| Compound | Case | Method | Remark | Result |
|---|---|---|---|---|
| α-cristobalite SiO2(101) with 4.9 single silanols per nm² | band of the Si-O stretch of OH bonded to Si (mixed with the wag of SiH2 bonded to N and O; the lower in wavenumber of 2 such; 2 modes per cell) at the reacting site after the step O-SiMe3* + SiH2(NEt2)2 → O-SiH2(NEt2)* + SiMe3(NEt2) (earlier: SiMe3(NMe2) binds at O-H and loses NMe2 as HNMe2), 1.6 nm² cell | r2SCAN+rVV10 | not checked against measurements; the product may have lower forms | infrared band strength per cell for out-of-plane polarisation 62 km/mol |
| amorphous ternary oxide containing indium and gallium in a mole ratio of 2 to 1 | O atom (bonded to 2 In and 2 Ga at 1.97 to 2.22 Å), defect-free, quenched sample 7 | r2SCAN with semicore states | such values missed their lab check; a learned potential made the glass | ¹⁷O C_Q 1.93 MHz |